Calculated properties

At the PBEsol level, the jump of one matrix platinum atom into an adjacent vacant platinum site in tetragonal Pt$_2$Si (I4/mmm, #139) (jump distance 2.79 Å, fractional displacement (-0.5, 0.5, 0)) (remark: not checked against measurements; the jump passes through an intermediate minimum) shows a migration energy E$_m$ of 1.29 eV.
According to r2SCAN with HSE06 band edges, Ni$_\text{B}$ in cubic BAs (atoms exchanged with reservoirs of the pure elements) (remark: not checked against measurements) has a defect formation energy at mid-gap of 1.95 eV and an equilibrium charge state for a mid-gap Fermi level of -1 e.
At the rev-vdW-DF2 level, the reaction Ir(CH3C(O)CHC(CH2)O)(acac)* → Ir(acac)* + CH3C(O)CHC(CH2)O* on Al/Ir-terminated IrAl(110) (acac: acetylacetonate) (remark: the barrier may be far too high, as the path may not begin at the reactant's lowest pose; DFT didn't follow the whole path) shows an Ir–O distance in the transition state, breaking bond of 2.07 Å, an imaginary frequency of the transition state (magnitude, rigid slab) of 62 cm⁻¹, a net adsorbate charge at the transition state from Bader analysis of -1.27 e and an E$_{ZPE}$(TS) − E$_{ZPE}$(IS) of -0.04 eV.
At the scalar-relativistic Hartree-Fock level, a free pair of neutral iodine and tungsten atoms (state: lowest found, energy reference: free atoms) (remark: not checked against measurements; lacks spin-orbit coupling, which matters here) shows an interaction energy ΔE$_{int}$ at 2 Å of 4.392 eV, an interaction energy ΔE$_{int}$ at 2.2 Å of 0.446 eV and an interaction energy ΔE$_{int}$ at 2.4 Å of -1.282 eV.
According to LDA, carbon-doped HfO$_2$ in the polar Pca2_1 phase, C on 3.12% of cation sites (fully relaxed, single Hf$_{31}$CO$_{64}$ SQS) has a mean static dielectric constant at fixed strain of 20.4, a low-frequency dielectric constant along [100], the long axis, at constant strain of 18.6, a b-axis static k value at fixed strain of 21.6 and a static dielectric constant parallel to the polarization axis c at constant strain of 20.9.
At the HSE06 on r2SCAN geometries level, an O atom (neighbours Ga at 1.83 Å (which has 4 O), Zn at 1.87 Å (4 O), Zn at 2.05 Å (5 O), Zn at 2.24 Å (5 O); 3.67 Å from the defect) at an O vacancy holding one H (charge -1; as H on metal; the missing O was bonded to 2 In and 1 Zn; nearest metals In at 2.0 Å, In at 2.1 Å, Zn at 2.4 Å, Ga at 2.8 Å and Ga at 2.9 Å) in amorphous InGaZnO$_4$ (remark: such values missed their lab check; a learned potential made the glass; metals trap two of the electrons, and in HSE06 such forms are almost never as stable as charge +1; the sign means little, as η is near 1) shows a C_Q (e²qQ/h) of ¹⁷O of 1.88 MHz and a η (EFG) of 0.96.
According to HSE06 ΔSCF on r2SCAN geometries, an In atom (with a share of the trapped electrons; neighbours O at 2.15, 2.19 and 2.35 Å; H at 2.09 Å; nearest metal In at 2.75 Å; 1.44 Å from the defect) at an O vacancy holding one H (charge -1; as H on metal; the missing O was bonded to 3 In; nearest metals In at 1.4 Å, In at 2.1 Å, In at 2.3 Å, Zn at 2.9 Å and Zn at 3.3 Å) in amorphous indium gallium zinc oxide with an atomic ratio of In:Ga:Zn = 4:2:3 (remark: not checked against measurements; a learned potential made the glass; it may ionize in a larger cell; metals trap two of the electrons, and in HSE06 such forms are almost never as stable as charge +1; without the cell's charged background, about 0.2 eV higher per unit of positive charge) has an In 3d core-level shift (CLS) from the mean In binding energy in the pristine film of -0.21 eV.
At the optB88-vdW//rev-vdW-DF2 level, Co(0001): H$_2$* → 2 H* (remark: the same calculation in rev-vdW-DF2 missed its lab check; a stray imaginary mode, so a lower structure may lie near; it probably has a faster way to split; DFT didn't follow the whole path) shows a barrier height from the adsorbed reactant to the transition state of 0.21 eV and a transition-state energy referenced to the vapour-phase reactant of -0.01 eV.
At the HSE06 level, tetragonal (P42/nmc) ZrO2 with La on 12.5% of the cation sites and Ta on 12.5% of the cation sites (stress-free, one quasi-random Zr24La4Ta4O64 cell) (remark: not checked against measurements; the tetragonal cell is distorted, and is tetragonal only on average) shows a minimum pseudocubic lattice parameter of 5.151 Å, a length of the middle pseudocubic axis of 5.170 Å and a longest pseudocubic lattice parameter of 5.294 Å.
At the DD-PBE0 on r2SCAN+rVV10 geometries level, the perovskite modification of SrHfO$_3$ ((111) film, 0% biaxial epitaxial strain, Pnma) (remark: not checked against measurements) shows a calculated electronic band gap of 6.38 eV.
At the scalar-relativistic r2SCAN level, a free pair of neutral vanadium and chromium atoms (lowest state found, impact parameter b = 0, vs. E$_{cm}$) (remark: not checked against measurements; r2SCAN's free V atom has a configuration that isn't the lowest in CCSD(T)) shows a distance of closest approach at 1 eV of 1.438 Å, a distance of closest approach at 3 eV of 1.352 Å, a distance of closest approach at 10 eV of 1.229 Å, a distance of closest approach at 30 eV of 1.076 Å and a distance of closest approach at 100 eV of 0.872 Å.
At the r2SCAN+rVV10 level, Nb on Zr's site in free-standing monolayer 1T-ZrS2 (remark: such values missed their lab check) shows an E(+/0) - E$_{VBM}$ of 0.96 eV, an E$_{CBM}$ - E(+/0) of 0.57 eV, a position of the +1/0 defect transition level relative to E$_{vac}$ of -5.84 eV, an E(0/−) - E$_{VBM}$ of 1.45 eV, an E$_{CBM}$ - E(0/−) of 0.09 eV and a position of the 0/-1 defect transition level relative to E$_{vac}$ of -5.35 eV.
At the DD-PBE0 on HSE06 geometries level, the C$_\text{Si}$–Ga$_\text{Si}$ complex in α-quartz SiO$_2$ (charge 0, spin 1/2, about C1 symmetry, nucleus: C with 3 O at 1.23 to 1.31 Å, part of the defect, 2.56 Å from the atom with the most spin) shows an A$_{iso}$(¹³C) of 0.03 MHz, a ¹³C anisotropic hyperfine parameter b (A∥ = a + 2b) of 0.99 MHz and a Voronoi spin population of the atom of -0.001 electrons.
According to r²SCAN, C on O's site next to Si on Hf's site in monoclinic HfO2 (P21/c) (charge -2, on the O site with 4 Hf at 2.14 to 2.25 Å) (remark: such values missed their lab check) has an initial-state O 1s core-level shift ΔE$_B$ with respect to the perfect crystal for the atom at 2.1 Å from the defect centre of 0.10 eV, an initial-state O 1s core-level shift ΔE$_B$ with respect to the perfect crystal for the atom at 2.3 Å from the defect centre of 0.05 eV, an initial-state O 1s BE shift vs. pristine bulk (one atom at 2.6 Å from the defect center, lower-valued of 2 distinct environments there) of -1.01 eV, an O 1s BE(defective) − BE(pristine), initial state only, single atom, higher-valued of 2 kinds of site at 2.6 Å from the defect centre of 0.08 eV, an initial-state O 1s core-level shift ΔE$_B$ with respect to the perfect crystal for the atom at 2.7 Å from the defect centre of -1.17 eV and an initial-state O 1s core-level shift ΔE$_B$ with respect to the perfect crystal for the atom at 3.1 Å from the defect centre of -0.36 eV.
According to HSE06, the F$_\text{O}$–Mg$_\text{In}$ complex in bixbyite In$_2$O$_3$ (Ia-3, #206) (charge +1, spin 1/2, on the In site with 6 O at a mean 2.18 Å, about C1 symmetry, nucleus: O with 4 In at 2.14 to 2.30 Å, 2.7 Å from the atom with the most spin) has a ¹⁷O A-tensor eigenvalue of smallest magnitude of 2.31 MHz, a ¹⁷O A-tensor eigenvalue of intermediate magnitude of 2.68 MHz, a ¹⁷O principal hyperfine coupling constant (largest in magnitude) of -41.5 MHz and a core-polarization contribution to the ¹⁷O isotropic hyperfine coupling constant of 12.6 MHz.
According to r2SCAN + one-dimensional multiphonon theory with HSE06 coupling, As$_\text{O}$ in β-Ga$_2$O$_3$ (oxygen site having 3 gallium neighbours, mean distance 1.91 Å, excess of spin-up over spin-down worth 1 μB at charge 0 and 0 μB at charge -1) (remark: one charge is never the lowest (negative U); the host also self-traps holes; from an extrapolated curve; other routes probably dominate; such values missed their lab check badly, and real capture can be far faster) has a direct MPE hole capture cross section at 300 K (initial charge -1) of 2e-17 cm².
At the BEEF-vdW on rev-vdW-DF2 geometries level, an ordered monolayer of the thiol C12H10S (R-SH → RS* + ½ H2, R = biphenyl-4-yl) on bare Mo(110) (3.58 molecules per nm², 1 per cell) (remark: this kind of calculation missed its lab check; such changes were mostly too negative) shows a change in work function after coating (Δφ) of -1.06 eV.
At the r2SCAN+rVV10 level, NiCp2 adsorbed on Si(100)-(2×1), with one H on each dimer atom (coverage 0.85 per nm², reacted: 2 of its C on 1 Si, inserted into a surface bond, and in the adsorbate 2 Ni-C bonds opened, and in the surface 1 Si-Si bond opened) (remark: not checked against measurements; other products may be lower) shows a reactive adsorption energy from the gas (negative if exothermic) of -0.82 eV.
According to RPBE, Si migration in bulk fcc Cu (remark: the same calculation in r2SCAN missed its lab check) has a Q$_d$, including any defect formation of 1.56 eV.
According to ωB97M-V/C-PCM//B3LYP-D4, the aqueous cleavage of the Zn-O bond of Zn(OH)(H2O)2-OSn(OH)3 (a cluster model of an oxide of In, Ga, Zn or Sn, such as IGZO or ITO) by acid hydrolysis with H3O⁺ (3 more waters included explicitly, 1 mol dm⁻³ etchant, proceeds by hydrolysis) (remark: this method missed its lab check; includes the metal's uptake of water; the metal may hold too few waters; forms with a further bridge, which can be much lower, were left out) has a ΔG‡ (Zn–O cleavage, 25 °C, vs. separated reactants) of -107.9 kJ/mol and a relative free energy of the product complex (PC) at 25 °C, with the sum of the isolated reactants set to zero of -111.8 kJ/mol.
At the TASK level, a Si dangling bond (backed by three Si, a model of the Pb1 centre) with added O near the interface of Si(001)/Si$_4$O$_5$N$_2$ interface (distance from interface 2 into the Si: 1.1 Å) (remark: one site in one model; shallow levels aren't counted; a lower structure may be missing; the passivant also bonds to other atoms) shows a q for all E$_F$ within the Si band gap of -1 e.
At the HSE06 level, an O atom (bonded to 1 Ga at 1.89 Å, 2 Zn at 2.05 to 2.06 Å and 1 In at 2.29 Å; 2.5 Å from the defect's centre; 5.7 Å into the amorphous InGaZnO4 from the interface) at an O vacancy (charge 0; 6.4 Å into the amorphous InGaZnO4 from the interface) in a stack of amorphous Al$_2$O$_3$ film on amorphous InGaZnO$_4$ (remark: one small model of the interface) shows a ground-state intrinsic atomic orbital (IAO) charge on the oxygen atom of -1.03 e.
According to rev-vdW-DF2, CH$_3$C(CH$_2$)CHC(CH$_2$)CH$_2$(ads) on Ru(10-15) has a shortest adsorbate-to-substrate C–Ru bond distance of 2.09 Å and a longest intra-adsorbate C-C bond length of 1.52 Å.
At the r2SCAN+rVV10 level, one NH3 molecule in amorphous organosilicate dielectric (SiCOH) averaging 0.67 methyl groups per silicon atom (simulated as Si$_{27}$C$_{18}$O$_{45}$H$_{54}$) (saddle-point configuration at the limiting constriction of one cell, centered 1.74 Å from the nearest atom of the unperturbed glass matrix, minimum contact distance 2.08 Å (H to H)) (remark: the glass is a bond-switching model; a lower path may be missing; the top is approximate, as no saddle converged) shows a 7th highest harmonic eigenfrequency of the guest with the glass immobilised of 360 cm⁻¹, a 8th highest harmonic eigenfrequency of the guest with the glass immobilised of 280 cm⁻¹, a 9th highest harmonic eigenfrequency of the guest with the glass immobilised of 190 cm⁻¹, a 10th highest harmonic eigenfrequency of the guest with the glass immobilised of 150 cm⁻¹ and a 11th highest harmonic eigenfrequency of the guest with the glass immobilised of 140 cm⁻¹.